Calculated properties

Task: estimate the G0W0@ωB97X-D3(BJ)//ωB97X-D3(BJ) result for gaseous AsH(tBu) (name: (tert-butyl)hydridoarsenic) (remark: not checked against measurements).
Answer: IE of occupied level 7, numbered from the top with degenerate levels merged 13.3 eV, IE of occupied level 8, numbered from the top with degenerate levels merged 13.9 eV, IE of occupied level 9, numbered from the top with degenerate levels merged 15.2 eV, IE of occupied level 10, numbered from the top with degenerate levels merged 15.4 eV, IE of occupied level 11, numbered from the top with degenerate levels merged 17.5 eV and IE of occupied level 12, numbered from the top with degenerate levels merged 19.5 eV

Q: What does G0W0@ωB97X-D3(BJ)//ωB97X-D3(BJ) give for gaseous Ge(MeCp)2 (name: bis(methylcyclopentadienyl)germanium)?
A: The IE of occupied level 7, numbered from the top with degenerate levels merged is 12.8 eV, the IE of occupied level 8, numbered from the top with degenerate levels merged is 13.2 eV, the IE of occupied level 9, numbered from the top with degenerate levels merged is 13.4 eV, the IE of occupied level 10, numbered from the top with degenerate levels merged is 14.4 eV, the IE of occupied level 11, numbered from the top with degenerate levels merged is 16.1 eV and the IE of occupied level 12, numbered from the top with degenerate levels merged is 16.4 eV.

Task: estimate the G0W0@ωB97X-D3(BJ)//ωB97X-D3(BJ) result for gaseous ScH(iPr)2 (name: hydridodiisopropylscandium) (remark: not checked against measurements).
Answer: IE of occupied level 7, numbered from the top with degenerate levels merged 14.5 eV, IE of occupied level 8, numbered from the top with degenerate levels merged 14.9 eV, IE of occupied level 9, numbered from the top with degenerate levels merged 15.2 eV, IE of occupied level 10, numbered from the top with degenerate levels merged 15.6 eV, IE of occupied level 11, numbered from the top with degenerate levels merged 18.7 eV and IE of occupied level 12, numbered from the top with degenerate levels merged 22.6 eV

Task: estimate the G0W0@ωB97X-D3(BJ)//ωB97X-D3(BJ) result for gaseous ReBr2 (name: rhenium dibromide) (remark: not checked against measurements).
Answer: IE of occupied level 7, numbered from the top with degenerate levels merged 12.6 eV, IE of occupied level 8, numbered from the top with degenerate levels merged 13.1 eV, IE of occupied level 9, numbered from the top with degenerate levels merged 13.8 eV, IE of occupied level 10, numbered from the top with degenerate levels merged 23.5 eV and IE of occupied level 11, numbered from the top with degenerate levels merged 24.0 eV

Q: What does G0W0@ωB97X-D3(BJ)//ωB97X-D3(BJ) give for gaseous Pt(NH2)(acac) (name: (acetylacetonato)(amido)platinum) (remark: not checked against measurements)?
A: The IE of occupied level 7, numbered from the top with degenerate levels merged is 11.4 eV, the IE of occupied level 8, numbered from the top with degenerate levels merged is 12.8 eV, the IE of occupied level 9, numbered from the top with degenerate levels merged is 13.4 eV, the IE of occupied level 10, numbered from the top with degenerate levels merged is 13.9 eV, the IE of occupied level 11, numbered from the top with degenerate levels merged is 14.3 eV and the IE of occupied level 12, numbered from the top with degenerate levels merged is 14.5 eV.

Q: What does G0W0@ωB97X-D3(BJ)//ωB97X-D3(BJ) give for gaseous RuF2Cl2 (name: dichlorodifluororuthenium) (remark: not checked against measurements; a ground state's spin is unsure)?
A: The IE of occupied level 7, numbered from the top with degenerate levels merged is 12.5 eV, the IE of occupied level 8, numbered from the top with degenerate levels merged is 13.0 eV, the IE of occupied level 9, numbered from the top with degenerate levels merged is 13.2 eV, the IE of occupied level 10, numbered from the top with degenerate levels merged is 14.1 eV, the IE of occupied level 11, numbered from the top with degenerate levels merged is 14.4 eV and the IE of occupied level 12, numbered from the top with degenerate levels merged is 14.6 eV.

Task: estimate the G0W0@ωB97X-D3(BJ)//ωB97X-D3(BJ) result for gaseous CrI3 (name: chromium triiodide) (remark: not checked against measurements).
Answer: IE of occupied level 7, numbered from the top with degenerate levels merged 10.7 eV, IE of occupied level 8, numbered from the top with degenerate levels merged 11.1 eV, IE of occupied level 9, numbered from the top with degenerate levels merged 11.5 eV, IE of occupied level 10, numbered from the top with degenerate levels merged 11.6 eV, IE of occupied level 11, numbered from the top with degenerate levels merged 12.1 eV and IE of occupied level 12, numbered from the top with degenerate levels merged 12.1 eV

Task: estimate the G0W0@ωB97X-D3(BJ)//ωB97X-D3(BJ) result for gaseous Ru(acac)(CO)2 (name: (acetylacetonato)dicarbonylruthenium) (remark: not checked against measurements).
Answer: IE of occupied level 7, numbered from the top with degenerate levels merged 10.2 eV, IE of occupied level 8, numbered from the top with degenerate levels merged 11.4 eV, IE of occupied level 9, numbered from the top with degenerate levels merged 12.7 eV, IE of occupied level 10, numbered from the top with degenerate levels merged 13.3 eV, IE of occupied level 11, numbered from the top with degenerate levels merged 13.8 eV and IE of occupied level 12, numbered from the top with degenerate levels merged 13.8 eV